First-principles data

Compound  Symmetry  System  Functional  Result
Ti4Au6N3  R-3m  (0001) surface  r2SCAN meta-GGA  surface formation energy 0.90 J m⁻²
La3AuN  Cmcm  -  DFT (PBEsol)  formation enthalpy -0.89 eV/atom